DFT results

We ran DFT-r2SCAN on Hf<sub>4</sub>Zr<sub>3</sub>SbO<sub>16</sub> (space group No. 1) and found that its cell volume per atom is 11.5 Å3/atom.
When Ca<sub>2</sub>LaGa<sub>3</sub>ZrSi<sub>2</sub>O<sub>14</sub> (space group No. 5) is calculated with DFT-HSE06 (remark: without LO-TO splitting), the highest Γ-point phonon frequency is 989 cm-1.
When CuVMoO5(TeO3) (space group P21/c) is calculated with DFT-r2SCAN, the magnetization M is 0.00 μ_B/atom.
We ran MS2 on W4ReSi10 (space group I4/m) and found that its cell volume per atom is 13.3 Å3/atom.
When AlPoI (space group No. 62) is calculated with r2SCAN+rVV10, the cell volume per atom is 37.3 Å3/atom.
We ran DFT-r2SCAN on TiIr<sub>7</sub> (space group No. 225) and found that its magnetization M is 0.00 μ_B/atom.
When SrY2Ge2Te (space group Pmmn) is calculated with DFT-r2SCAN, the mass density is 5.46 g cm⁻³, the atomisation energy per atom is 4.50 eV atom⁻¹ and the total DOS at the Fermi energy is 0.429 per eV per atom.
We ran DFT-r2SCAN on Ni6Ir15Cu2Au4 (space group C2/m) (remark: the magnetic order is undecided) and found that its largest atom-resolved magnetic moment is 0.69 Bohr magnetons, its saturation magnetization is 0.13 T, its magnitude of the spin polarisation P at the Fermi energy is 17 % and its energy by which FM order is favored over the best competing order is 0.0 meV per magnetic atom.
We ran DFT-r2SCAN on the (120) surface of Pd2GaSn3 (space group Pcca) and found that its work function is 4.37 eV.
When In<sub>7</sub>AlP<sub>8</sub> (space group No. 216) is calculated with r2SCAN+rVV10, the cell volume per atom is 24.8 Å3/atom.
When BaZnBe<sub>2</sub>O<sub>4</sub> (space group No. 190) is calculated with DFT-r2SCAN, the magnetization M is 0.00 μ_B/atom.
We ran DFT-r2SCAN on SrBiSbO<sub>6</sub> (space group No. 149) and found that its cell volume per atom is 15.3 Å3/atom.
When K<sub>2</sub>MgHfTe<sub>4</sub> (space group No. 10) is calculated with DFT-HSE06, the theoretical direct gap E<sub>g</sub>^dir is 1.04 eV and the theoretical band gap with SOC is 0.74 eV.
We ran DFT-r2SCAN on W5Si3 (space group P4/nmm) and found that its formation enthalpy is -0.17 eV atom⁻¹. In the lab, W5Si3 (I4/mcm) shows a formation enthalpy of -134 kJ/mol (single crystal).
We ran DFT-r2SCAN on K<sub>3</sub>MoO<sub>5</sub> (space group No. 139) and found that its magnetization M is 0.00 μ_B/atom.
When GdZn<sub>8</sub>In<sub>14</sub>AlSn<sub>8</sub>Sb<sub>32</sub> (space group No. 81) is calculated with DFT-HSE06, the theoretical VBM–CBM gap is 0.57 eV.
We ran DFT-HSE06 on CuHg<sub>2</sub>AlTe<sub>4</sub> (space group No. 31) and found that its theoretical direct gap E<sub>g</sub>^dir is 1.01 eV.
When In12Ga11Si2P23 (space group P3m1) is calculated with r2SCANh, the theoretical VBM–CBM gap is 0.60 eV.
We ran DFT-r2SCAN on MgIn<sub>2</sub>N<sub>2</sub> (space group No. 194) and found that its ⟨γ⟩_Wulff is 1.31 J/m², its area fraction of the dominant facet family in the Wulff shape is 52 %, its degree of flatness of the equilibrium particle shape is 1, its elongation of the equilibrium morphology is 1.43, its ECS sphericity is 0.93 and its formation energy of a 5 nm nanoparticle is -0.203 eV atom⁻¹.
We ran r2SCAN (on a learned potential's structures, which DFT didn't relax again where its forces were small, with any size correction from that potential's own relaxations) on NiSO<sub>4</sub> (space group No. 63) (ion: Cu, by: interstitial, directions: 1) and found that its copper interstitial migration energy along the most favorable pathway is 1.45 eV.
When the (10-14) face of Ba<sub>2</sub>In<sub>2</sub>Te<sub>3</sub> (space group No. 166) is calculated with r2SCAN+rVV10, the specific surface energy is 0.36 J/m².
When the (10-11) face of Pt<sub>7</sub>IrO<sub>15</sub>F (space group No. 145) is calculated with DFT-r2SCAN, the specific surface energy is 1.46 J/m².
When MgSn<sub>5</sub>Si<sub>4</sub>Te<sub>12</sub> (space group No. 149) is calculated with r2SCAN+rVV10, the magnetization M is 0.00 μ_B/atom.
When Pb<sub>2</sub>ZnSi<sub>2</sub>O<sub>7</sub> (space group No. 136) is calculated with DFT-r2SCAN, the static dielectric constant ε<sub>0</sub> is 20.6.
When CaCuSb (space group No. 129) is calculated with DFT-PBEsol, the theoretical VBM–CBM gap is 0.00 eV.
We ran DFT-r2SCAN on AcZr<sub>2</sub>N<sub>3</sub> (space group No. 71) and found that its bulk modulus B is 178 GPa.
We ran r2SCAN+U on BaV(PO<sub>4</sub>)<sub>2</sub> (space group No. 12) (remark: without LO-TO splitting) and found that its highest Γ-point phonon frequency is 1168 cm-1.
We ran HSE06, with the vacuum from r2SCAN+rVV10 on the (0001) face of AlSn<sub>2</sub>I<sub>3</sub>Cl<sub>4</sub> (space group No. 147) and found that its ionization energy (HSE06) is 7.15 eV and its hybrid-functional (HSE06) electron affinity at the most stable facet is 5.08 eV.
We ran DFT-r2SCAN on CsCu<sub>6</sub>O<sub>8</sub> (space group No. 137) and found that its mass density is 3.35 g cm⁻³, its E<sub>compound</sub> − E<sub>competing</sub> phases is 110 meV per atom and its atomisation energy per atom is 3.83 eV atom⁻¹.
We ran DFT-r2SCAN on FeHf2N4 (space group Cmcm) and found that its cell volume per atom is 11.3 Å3/atom.
We ran DFT-HSE06 on CaB<sub>2</sub>C<sub>2</sub> (space group No. 55) and found that its formation enthalpy is -0.27 eV atom⁻¹.
When the (10-11) face of BaSb<sub>2</sub>O<sub>6</sub> (space group No. 162) is calculated with DFT-r2SCAN, the specific surface energy is 0.88 J/m².